When cubic perovskite strontium hafnium oxide is calculated with r2SCAN meta-GGA, the net magnetic moment μ is 0.00 μB per atom.